Calculated properties

* the aqueous oxidation of the Si-H bond of SiH(SiH3)2-H (a cluster model of silicon) by H2O2, 4 further explicit waters, etchant at 1 mol/L, an alternative to the lowest path found, one-step oxidation: ωB97M-V/SMD//B3LYP-D4 (remark: this method missed its lab check; probably too high, as this functional overestimates saddles with a long O-O bond) activation free energy at 25 °C (largest rise from the reactants or any earlier minimum) 177.8 kJ mol⁻¹
* HF2⁻-induced rupture of the Ge–Ge bond in the model germanium cluster Ge(OH)3-GeH3 in water with NH4⁺ present, 3 more waters included explicitly, 1 mol dm⁻³ etchant with its components already associated, proceeds associatively: LC-ωPBE-D3(BJ)/SMD//B3LYP-D4 (remark: this method missed its lab check; ωB97M-V's barriers for Ge and SiGe are far above those from measured etch rates) activation free energy at 25 °C (largest rise from the reactants or any earlier minimum) 163.0 kJ mol⁻¹, log10(k_Eyring/s⁻¹) per bond at 25 °C with 1 mol/L pre-associated etchant -15.8